First-principles data

| Crystal | Symmetry | Case | Method | Distance between the film's outermost nuclei other than H [Å] | Shortest distance between two atoms other than H [Å] |
|---|---|---|---|---|---|
| SiGe | Pmma | (001) surface plane, H-capped slab of thickness 22.2 Å | PBEsol | 20.67 | 2.368 |